Computed values

A complex of N-site As and Ga-site Zn (As_N–Zn_Ga) in wurtzite gallium mononitride (space group P6₃mc) (in the q = -1 charge state) was studied in DFT (r2SCAN) (remark: such values missed their lab check), where its initial-state EB(defective) − EB(pristine) for N 1s, averaged over 3 atoms 2.5 Å from the defect center equals -0.88 eV and its initial-state chemical shift of the nitrogen 1s binding energy for one atom 3.2 Å from the centre of the defect, referenced to the perfect lattice equals -0.47 eV.
A complex of Al-site B and Al-site Hf (B_Al–Hf_Al) in wurtzite aluminium nitride (space group P6₃mc) (in the q = +1 charge state) was studied in DFT (r2SCAN) (remark: such values missed their lab check), where its initial-state chemical shift of the nitrogen 1s binding energy for one atom 3.3 Å from the centre of the defect, referenced to the perfect lattice equals 0.97 eV and its initial-state chemical shift of the nitrogen 1s binding energy for one atom 3.5 Å from the centre of the defect, referenced to the perfect lattice equals 0.73 eV.